Computed values

## dimerized Si(100) (2×1) carrying 0.8 F atoms/nm² on former H sites of an adlayer of one H per dimer atom, recoil ejection of SiF from the surface, T = 0 K, supercell area 1.18 nm², outward normal recoil of the whole SiF species, with its Si atom 1.51 Å deeper than the topmost atom and 3 Si–Si bonds to the surface
r2SCAN+rVV10 on r2SCAN geometries results
remark: the same calculation in r2SCAN missed its lab check on differences between elements' cohesive energies
unrelaxed removal energy of neutral SiF (all atoms fixed): 6.58 eV

## Si0.5Ge0.5(100), with OH on each dimer's Si and H on its Ge, on alternate sides of the row, recoil ejection of OH from the surface, outward momentum normal to the surface imparted to the entire OH moiety, attached via 1 O–Si bond with its O lying 0.57 Å beneath the topmost atom, 1.22 nm² simulation cell, 0 K
HSE06 on r2SCAN geometries results
remark: not checked against measurements
unrelaxed removal energy of neutral OH (all atoms fixed): 4.69 eV

## (101)-oriented α-cristobalite SiO2 with surface chlorine at an areal density of 4.9 × 10¹⁴ cm⁻², recoil ejection of Cl from the surface, primary knock-on atom Cl in the topmost position, 1 Cl–Si bond to the slab, directed along the normal toward vacuum, 1.63 nm² cell, 0 K
PBEsol on r2SCAN geometries results
remark: not checked against measurements
energy cost of removing a neutral chlorine atom with all atomic positions fixed: 5.26 eV